rev-vdW-DF2 predicts that SiICH3 adspecies on the Si termination of C54 TiSi2(111) has a d(Si_ads–Ti_surf), shortest of 2.52 Å, a shortest adsorbate-surface Si-Si bond length of 2.53 Å, a d_C–H of the adsorbed species of 1.10 Å, a d_C–Si of the adsorbed species of 1.89 Å and a d_Si–I of the adsorbed species of 2.56 Å.

rev-vdW-DF2 gives SiH4 adsorbed on Si-terminated TiSi(210) (axes b < c < a) a d(Si_ads–Ti_surf), shortest of 2.68 Å, a shortest adsorbate-surface Si-Si bond length of 2.88 Å, a d(H_ads–Ti_surf), shortest of 1.85 Å and a maximum Si-H bond length within the adsorbate of 1.64 Å.